HSEsol predicts that In1 Mg1 Sc2 (space group Cmcm) has a calculated bandgap of 0.00 eV. DD-r2SCANH gives Al1 F9 Sc2 (space group P-3m1) (-2.4% biaxial strain in the (0001) plane) a calculated bandgap of 13.36 eV. DD-r2SCANH gives La2 O3 (space group Pbcn) a calculated bandgap of 6.32 eV. Experimentally, La2 O3 (P-3m1) has a band gap of 6.0 eV (approximate). optB88-vdW gives Cd3N2 (space group P-3m1) (on the lattice of Ca3N2) a calculated bandgap of 0.00 eV.